r2SCAN meta-GGA predicts that TaTiC [P3m1] has a density of electronic states g(E) within roughly 0.2 eV on either side of the Fermi level of 0.894 states/eV per atom, a Fermi velocity averaged over the Fermi surface of 2.875 10⁵ m/s, a ħω_p (directional average) of 4.407 eV, a Drude ħω_p (ab-plane component) of 4.318 eV, a ħω_p,c of 4.580 eV and a directionally averaged resistivity–mean free path product of 8.345 10⁻¹⁶ Ω m². GGA-PBEsol predicts that Hf2Pd [I4/mmm] (+0.5% biaxial strain in the (001) plane) has a density of electronic states g(E) within roughly 0.2 eV on either side of the Fermi level of 0.582 states/eV per atom, a Fermi velocity averaged over the Fermi surface of 4.934 10⁵ m/s, a ħω_p (directional average) of 4.725 eV, a Drude ħω_p (ab-plane component) of 4.788 eV, a ħω_p,c of 4.598 eV and a directionally averaged resistivity–mean free path product of 12.26 10⁻¹⁶ Ω m². LDA (VWN) gives HfTaC2 [P-6m2] a density of electronic states g(E) within roughly 0.2 eV on either side of the Fermi level of 0.285 states/eV per atom and a Fermi velocity averaged over the Fermi surface of 6.071 10⁵ m/s. DFT-LDA predicts that NbRuNiAl [P4mm] has a density of electronic states g(E) within roughly 0.2 eV on either side of the Fermi level of 0.856 states/eV per atom and a Fermi velocity averaged over the Fermi surface of 3.441 10⁵ m/s. DFT-LDA predicts that TiCu2Al [Fm-3m] has a density of electronic states g(E) within roughly 0.2 eV on either side of the Fermi level of 0.418 states/eV per atom, a Fermi velocity averaged over the Fermi surface of 4.972 10⁵ m/s, a Hill-averaged shear modulus GH of 67.55 GPa, a Hill-averaged Young's modulus of 178.2 GPa, a C11 of 204.0 GPa and a C12 of 143.9 GPa. GGA-PBE predicts that Ni3Si [Pm-3m] (+0.8% uniaxial strain along [111]) (remark: doubtful) has a density of electronic states g(E) within roughly 0.2 eV on either side of the Fermi level of 0.480 states/eV per atom. r2SCAN+rVV10 predicts that α-Sn [Fd-3m] (at 2 GPa) has a density of electronic states g(E) within roughly 0.2 eV on either side of the Fermi level of 0.017 states/eV per atom. GGA-PBE gives Hf2WCN2 [P3m1] (on the lattice of Nb2WCN2) a density of electronic states g(E) within roughly 0.2 eV on either side of the Fermi level of 0.466 states/eV per atom. RPBE predicts that SrSi [Cmcm] has a density of electronic states g(E) within roughly 0.2 eV on either side of the Fermi level of 0.361 states/eV per atom and a Fermi velocity averaged over the Fermi surface of 4.109 10⁵ m/s. GGA-PBE gives ZrS [P4/nmm] (+6.75% shear strain between [100] and [001]) (remark: doubtful: the cells may differ in a second way, such as a distortion that only some of them made, so their differences needn't come from the stated change) a density of electronic states g(E) within roughly 0.2 eV on either side of the Fermi level of 0.531 states/eV per atom, a Fermi velocity averaged over the Fermi surface of 4.543 10⁵ m/s, an E(ε) − E(0) of 4.245 meV atom⁻¹ and a shear stress σs of 2.312 GPa. r2SCAN meta-GGA predicts that WMoC [R3m] has a density of electronic states g(E) within roughly 0.2 eV on either side of the Fermi level of 0.460 states/eV per atom and a Fermi velocity averaged over the Fermi surface of 6.044 10⁵ m/s. GGA-PBEsol predicts that Nb2CSn [P6_3/mmc] (on the lattice of Nb2CAs) has a density of electronic states g(E) within roughly 0.2 eV on either side of the Fermi level of 0.300 states/eV per atom. DFT-LDA predicts that B2 IrAl (remark: doubtful) has a density of electronic states g(E) within roughly 0.2 eV on either side of the Fermi level of 0.305 states/eV per atom and a Fermi velocity averaged over the Fermi surface of 4.205 10⁵ m/s. GGA-PBE gives CsHgBr3 [Pm-3m] (on the lattice of CsCdBr3) (remark: doubtful) a density of electronic states g(E) within roughly 0.2 eV on either side of the Fermi level of 0.142 states/eV per atom. WC predicts that rock-salt CdTe has a density of electronic states g(E) within roughly 0.2 eV on either side of the Fermi level of 0.436 states/eV per atom and a Fermi velocity averaged over the Fermi surface of 5.898 10⁵ m/s. GGA-PBE predicts that CaNi2P2 [I4/mmm] (on the lattice of LaNi2P2) has a density of electronic states g(E) within roughly 0.2 eV on either side of the Fermi level of 0.476 states/eV per atom.